When CaSr₄S₅ (I4/mmm, tetragonal) is calculated with HISS, the calculated min. direct gap is 3.940 eV and the hole effective mass m_h* harmonically averaged over directions is 0.548 m0. We ran PBEsol on a neutral Mn-site vacancy in MnIrBa₂O₆ (Fm3̄m, cubic) (40-atom cell, μ_i = μ_i(pure element)) (remark: doubtful: the cells may be in different spin or electronic states, so their differences needn't come from the stated change) and found that its defect formation energy is 4.0 eV. We ran r2SCAN on the (100) surface of La3Co (Pnma) (3.5 Å film) and found that its surface energy γ is 1.0 J m⁻². We ran PBEsol on the (100) surface of ScAsTe (P4/nmm) (3.9 Å film) and found that its surface energy γ is 0.6 J m⁻². When In7GeN6As2 (P1) (middle pair) is calculated with r2SCAN+D3(BJ) (remark: doubtful), the electronic density of states near the Fermi level (within about 0.4 eV) is 0.137 states/eV per atom and the pair interaction energy E_int (negative values indicate attraction) is 0.117 eV. We ran HSE12s on the (100) surface of alpha-VIr (Cmmm) (11.5 Å film) and found that its E_vac − E_F is 4.7 eV. When NiV₂Ta (Ama2, orthorhombic) is calculated with SOGGA, the electronic density of states near the Fermi level (within about 0.4 eV) is 1.254 states/eV per atom and the enthalpy of mixing ΔH_mix from the Pm3̄n end members Ta₃Ni and V₃Ni is 31.49 meV/atom. We ran PBEsol on a neutral interstitial N atom in La₈SiGe₅ (I4̄, tetragonal) (28-atom cell, μ_i = μ_i(pure element)) and found that its defect formation energy is -1.3 eV. We ran HISS on a (100)-oriented surface of HgNaPS₄ (I4̄, tetragonal) (12.7 Å thick layer) (remark: doubtful: the cells may differ in a second way, such as a distortion that only some of them made, so their differences needn't come from the stated change) and found that its electron affinity is 2.8 eV. We ran OFR2 on Ga₃RuY (Pm3̄m, cubic) and found that its electronic density of states near the Fermi level (within about 0.4 eV) is 0.423 states/eV per atom. When Rh₃CoTiMg₃ (I2₁2₁2₁, orthorhombic) is calculated with PBEsol, the calculated VBM–CBM gap is 0.0 eV. When Zn incorporated on the Se sublattice (site 2 of 3) in ZrSe₃ (zirconium triselenide) (P2₁/m, monoclinic) (1/24 substitution) is calculated with r2SCAN (remark: doubtful: it includes the strain energy of another functional's geometry), the ΔE_sub is 0.4 eV. When Sb incorporated on the Hg sublattice (site 1 of 3) in ZnHg₅Te₆ (Pmm2, orthorhombic) (1/10 substitution) is calculated with r2SCAN, the lattice parameter a is 4.583 Å, the unit-cell parameter b is 14.18 Å, the cell parameter along the c axis is 6.510 Å, the mean dopant–neighbour distance over the 4 closest atoms is 3.013 Å and the per-atom volume change ΔV/V_0 is 2.690 %. When Ru₂CaS₅O (Cm, monoclinic) is calculated with PBEsol (remark: doubtful: the cell and its end members may not have kept one structure), the enthalpy of mixing ΔH_mix from the P3̄1m end members CaRu₂O₆ and CaRu₂S₆ is 33.47 meV/atom. We ran PBEsol+DMFT on AlNi₅Se₂ (I4/mmm, tetragonal) and found that its calculated VBM–CBM gap is 0.0 eV. We ran HSEsol on neutral Rh on the Yb site in C15 Rh₂Yb (supercell of 24 atoms) (remark: doubtful) and found that its total magnetic moment per cell is 5.805 μB.